Calculated properties

According to binary-encounter-Bethe (BEB) theory on G0W0 levels//ωB97X-D3(BJ), gaseous GeF2(NH2)2 (name: diaminodifluorogermane) (remark: not checked against measurements) has a total cross section for ionization by electron impact at 100 eV of 10.2 Å², a total cross section for ionization by electron impact at 200 eV of 8.70 Å², a total cross section for ionization by electron impact at 500 eV of 5.42 Å² and a total cross section for ionization by electron impact at 1000 eV of 3.36 Å².
According to binary-encounter-Bethe (BEB) theory on Hartree-Fock orbitals with an ωB97M-V threshold, gaseous NbF5(PMe3) (name: pentafluoro(trimethylphosphine)niobium) (remark: not checked against measurements) has a total cross section for ionization by electron impact at 100 eV of 18.3 Å², a total cross section for ionization by electron impact at 200 eV of 15.9 Å², a total cross section for ionization by electron impact at 500 eV of 10.0 Å² and a total cross section for ionization by electron impact at 1000 eV of 6.28 Å².
At the binary-encounter-Bethe (BEB) theory on G0W0 levels//ωB97X-D3(BJ) level, gaseous HOCH2CH2OH (name: ethylene glycol) (remark: not checked against measurements) shows a total cross section for ionization by electron impact at 100 eV of 9.36 Å², a total cross section for ionization by electron impact at 200 eV of 7.80 Å², a total cross section for ionization by electron impact at 500 eV of 4.75 Å² and a total cross section for ionization by electron impact at 1000 eV of 2.92 Å².
At the binary-encounter-Bethe (BEB) theory on G0W0 levels//ωB97X-D3(BJ) level, gaseous SiH(OMe)3 (name: trimethoxysilane) (remark: not checked against measurements) shows a total cross section for ionization by electron impact at 100 eV of 17.0 Å², a total cross section for ionization by electron impact at 200 eV of 13.9 Å², a total cross section for ionization by electron impact at 500 eV of 8.35 Å² and a total cross section for ionization by electron impact at 1000 eV of 5.11 Å².
At the binary-encounter-Bethe (BEB) theory on G0W0 levels//ωB97X-D3(BJ) level, gaseous InBr3(NCMe) (name: (acetonitrile)tribromoindium) (remark: not checked against measurements) shows a total cross section for ionization by electron impact at 100 eV of 22.3 Å², a total cross section for ionization by electron impact at 200 eV of 17.3 Å², a total cross section for ionization by electron impact at 500 eV of 10.1 Å² and a total cross section for ionization by electron impact at 1000 eV of 6.11 Å².
At the binary-encounter-Bethe (BEB) theory on G0W0 levels//ωB97X-D3(BJ) level, gaseous InH3(OH2) (name: aquatrihydridoindium) (remark: not checked against measurements) shows a total cross section for ionization by electron impact at 100 eV of 8.15 Å², a total cross section for ionization by electron impact at 200 eV of 6.72 Å², a total cross section for ionization by electron impact at 500 eV of 4.14 Å² and a total cross section for ionization by electron impact at 1000 eV of 2.58 Å².
At the binary-encounter-Bethe (BEB) theory on G0W0 levels//ωB97X-D3(BJ) level, gaseous Si(CH2SiMe3)(OMe)3 (name: trimethoxy(trimethylsilylmethyl)silane) (remark: not checked against measurements) shows a total cross section for ionization by electron impact at 100 eV of 32.4 Å², a total cross section for ionization by electron impact at 200 eV of 25.8 Å², a total cross section for ionization by electron impact at 500 eV of 15.2 Å² and a total cross section for ionization by electron impact at 1000 eV of 9.20 Å².
At the binary-encounter-Bethe (BEB) theory on G0W0 levels//ωB97X-D3(BJ) level, gaseous TaCl4(NEtMe) (name: tetrachloro(ethylmethylamido)tantalum) (remark: not checked against measurements) shows a total cross section for ionization by electron impact at 100 eV of 28.2 Å², a total cross section for ionization by electron impact at 200 eV of 22.0 Å², a total cross section for ionization by electron impact at 500 eV of 12.7 Å² and a total cross section for ionization by electron impact at 1000 eV of 7.63 Å².